Calculated properties

## InGdN₂ (R-3m), under biaxial strain of +3% in the (0001) plane
r2SCAN results
net spin moment: 1.75 μB per atom

## Al₄NiRu (I4/mmm), under biaxial strain of -1% in the (001) plane
PBEsol results
relative change in the (001) interplanar spacing: 0.438 %

## Ba2OI2 (Cmmm)
PBE results
formation enthalpy: -2.07 eV atom⁻¹

## PbSrTl₂I₆ (C2/m), under biaxial strain of -4.5% in the (001) plane
r2SCAN results
cell length a: 14.65 Å
unit-cell parameter b: 4.489 Å
c lattice constant: 12.44 Å
density: 5.952 g/cm3
mean NN distance: 3.263 Å
distance from iodine to the closest atom in its first coordination shell: 3.189 Å

## Ru₄N (Pm-3m), keeping the Fe₄N lattice
PET-OMat-S (machine-learned potential) results
remark: without LO-TO splitting
highest phonon wavenumber at q = 0 (without LO–TO splitting): 655 cm-1

## MoSnO₅ (Pmn2₁)
PBE0@PBE results
computed band gap: 3.17 eV

## Al₆PAs₃Sb₂ (P3m1), +1.6% (10-10) biaxial strain, out-of-plane dimension fixed
PBE results
mean NN distance: 2.524 Å
distance from aluminum to the closest atom in its first coordination shell: 2.423 Å
longest Al–neighbour distance in the first coordination sphere: 2.730 Å

## Ga₂InScO₆ (P-3m1)
PBEsol results
CBM effective mass: 0.30 m0

## AgNa2N (P4/mmm)
PET-OMat-S (machine-learned potential) results
bulk elastic modulus: 32 GPa

## Pd₂Si (Fm-3m)
PBEsol results
remark: without LO-TO splitting
highest phonon wavenumber at q = 0 (without LO–TO splitting): 328 cm-1

## Al₅Ni₂CoPt₂ (C2/m), +0.8% [010] uniaxial strain
WC results
computed band gap: 0.00 eV

## Mo₂S₃Te (Imm2)
PBE+D3(BJ) results
average volume per atom: 19.2 Å^3/atom

## TiSnPb₂O₆ (Pmm2)
SevenNet-l3i5+D3(BJ) (machine-learned potential) results
remark: without LO-TO splitting
highest phonon wavenumber at q = 0 (without LO–TO splitting): 703 cm-1

## Ga₂BP₃ (Imm2), at p = 5 GPa
GLLB-SC results
CBM effective mass: 0.34 m0

## WGe₂O₆ (C222)
r2SCAN results
remark: doubtful: it includes the strain energy of another functional's geometry
formation enthalpy: -1.52 eV atom⁻¹

## MoW₃O₁₂ (I4mm), under biaxial strain of +1% in the (001) plane
PBEsol results
relative change in the (001) interplanar spacing: -0.803 %